DFT results

When 1L-InSe/1L-SnSe is calculated with HSE06 with r²SCAN's spin-orbit shift, the calculated energy gap of SnSe is 1.510 eV and the calculated energy gap of InSe is 2.388 eV. When the SiSn (Sn content 9.375%)/SiGe (Ge content 15.625%) interface, (001) orientation, at the in-plane lattice constant of Si0.84375Ge0.15625 is calculated with HSE06+SOC, the conduction band offset ΔEc (positive if lower in Si0.90625Sn0.09375) is 0.057 eV, the valence band offset ΔEv (positive if lower in Si0.84375Ge0.15625) is 0.232 eV, the calculated energy gap of Si0.90625Sn0.09375 is 0.772 eV and the calculated energy gap of Si0.84375Ge0.15625 is 1.061 eV. We ran DFT-r2SCAN on WB2 on top of AlGaAs2 (110) and found that its interfacial energy per unit area (γ_int) is 2.07 J/m². We ran r²SCAN with HSE06 band edges on CoSi on an amorphous ZrO2 substrate (remark: a learned potential made the glass; doubtful) and found that its p-SBH is 3.798 eV.